First-principles data

adsorbate-free Co (0001) facet, N atom (bonded to 2 H and C, and to Co of the surface) of intact adsorbed BuNH2, at a coverage of 1.19/nm² by r²SCAN ΔSCF on r²SCAN+rVV10 geometries (remark: not checked against measurements) => core-level N 1s binding-energy shift (relative to N bonded to 2 H and C in gaseous BuNH2, after adding the adsorbate-free surface's work function) -0.12 eV, initial-state part of the N 1s shift (relative to N bonded to 2 H and C in gaseous BuNH2, after adding the adsorbate-free surface's work function) 2.85 eV, final-state (screening) part of the N 1s shift (relative to N bonded to 2 H and C in gaseous BuNH2, after adding the adsorbate-free surface's work function) -2.97 eV
O4SiZr (space group I4_1/amd, #141), F on the O site adjacent to an O vacancy defect, charge 0, spin 1/2, about Cs symmetry, nucleus: O with 1 Si at 1.63 Å and 2 Zr at 2.14 to 2.29 Å, 5.11 Å from the atom with the most spin by hybrid DFT (HSE06) (remark: this charge is never the stable one) => isotropic part of the ¹⁷O hyperfine tensor -9.10 MHz, ¹⁷O dipolar hyperfine coupling T (A∥ = a_iso + 2T) -1.04 MHz, ¹⁷O quadrupole coupling constant -2.88 MHz, ηQ 0.79, net spin within the atom's Voronoi cell 0.007 electrons, s-orbital spin population in the atom's PAW sphere 0.001 electrons
gas-phase dissociative electron attachment e⁻ + InMe3(C2H4) → InMe2(C2H4)⁻ (as loosely held pieces) + CH3 by B2GP-PLYP-D3(BJ)//ωB97X-D3(BJ) (remark: not checked against measurements) => thermochemical onset at 0 K 1.59 eV
CH3OH* dissociation to CH2OH* and H* on Ir(111) with 1.9 preadsorbed methylcyclopentadienyl groups per nm², slab area 1.61 × 10⁻¹⁴ cm² per cell by optB88-vdW//rev-vdW-DF2 (remark: the same calculation in rev-vdW-DF2 missed its lab check on clean surfaces' barriers) => ETS − EIS, with the adsorbed reactant as initial state 0.88 eV, Ea of the reverse step, with the products adsorbed apart as the reference 0.92 eV
alpha-quartz SiO2 (space group P3221), Hf on Si's site next to interstitial Cu, charge +2, spin 1/2, about C1 symmetry, nucleus: O with 1 Si at 1.65 Å, 1 Hf at 2.00 Å and 1 Cu at 2.08 Å, 2.08 Å from the atom with the most spin by hybrid DFT (HSE06) => ¹⁷O principal hyperfine coupling constant (smallest in magnitude) -22.8 MHz, principal component of A(¹⁷O) with the second-largest magnitude -22.9 MHz, principal component of A(¹⁷O) with the largest absolute value -54.1 MHz, core-polarisation term of the isotropic ¹⁷O HFCC 7.76 MHz
amorphous 3:2:1 indium-gallium-zinc oxide, In atom (bonded to 6 O; 3.93 Å from the defect) at interstitial H (charge -1; as a hydroxyl; nearest metals Ga at 2.4 Å, Ga at 2.5 Å, Zn at 2.5 Å, In at 2.7 Å and In at 2.7 Å) by HSE06 on r²SCAN geometries (remark: such values missed their lab check, which had only other elements; a learned potential made the glass; it may ionize in a larger cell; metals trap two of the electrons, and in HSE06 such forms are almost never as stable as charge +1) => ¹¹⁵In NMR quadrupolar coupling parameter C_Q 118 MHz
monoclinic HfO2, Sc on the Hf site adjacent to Ta on the Hf site, charge -1, spin 1/2, about C1 symmetry, nucleus: Hf with 7 O at 2.01 to 2.27 Å, 4.01 Å from the atom with the most spin by hybrid DFT (HSE06) => net spin within the atom's Voronoi cell 0.003 electrons, integrated d spin density inside the atomic PAW sphere 0.003 electrons
monoclinic P21/c Hf0.75Zr0.25O2 doped with 3.12% Ti on the cation sites, cell and ions relaxed to zero stress, single Hf23Zr8TiO64 SQS cell by DFT (r2SCAN) (remark: not checked against measurements) => total energy relative to the ferroelectric orthorhombic phase (Pca21) -60.3 meV per formula unit
hydroxylated α-Al2O3(0001) surface with 15.3 bridging OH groups per nm², C atom (bonded to 2 H, O and C; C-O 1.40 Å, C-C 1.52 Å) of intact adsorbed Ti(OEt)4, at a coverage of 0.73/nm² by HSE06 ΔSCF on r²SCAN+rVV10 geometries (remark: its lab check passed, but had no case like this) => EB(C 1s) (adsorbate-free surface E_vac = 0, calibrated to one experimental line) 291.65 eV
HfO2/SiO2 on a (001)-oriented silicon substrate, O vacancy (charge 0; 2.7 Å into the amorphous HfO2 from the SiO2/HfO2 interface nearest the channel's upper face; nearest its centre are Hf at 2.0 Å, Hf at 2.1 Å and Hf at 2.2 Å) in a stack by PBEsol on HSE06 geometries (remark: atoms' shifts narrowly missed their lab check; one small model of the interface) => defect-induced initial-state Hf 4f core-level shift for one atom 3.5 Å from the defect center -0.01 eV, mean defect-induced chemical shift of the oxygen 1s binding energy (initial state, 2 atoms at 3.6 Å from the defect centre) 0.00 eV
first transition state in the aqueous cleavage of the Si-Si bond of Si(OH)3-SiH2CH3 (a cluster model of carbon-doped silicon) by F⁻, 3 further explicit waters, etchant at 1 mol/L, associative path; at this point: Si-F forms by B3LYP-D4/C-PCM => Si(central)–Si(leaving) bond length 2.337 Å, imaginary frequency magnitude 111 1/cm, Si-F distance (forming bond) 2.129 Å, angle θ between the incipient bond and the bond to the leaving group (LG) 80 deg
the aqueous equilibrium [Pt(OH)4(H2O)2] + NO3⁻ + H⁺ ⇌ [Pt(NO3)(OH)3(H2O)2] + H2O, ligand, in any protonation state: nitrate by PBE0-D3(BJ)/SMD//B3LYP-D4 with 12 explicit outer waters (remark: not checked against measurements, and ωB97M-V/SMD's mean absolute error on binding constants is 2.5 log units) => logarithm of the equilibrium constant (log_10 K) at 25 °C 2.4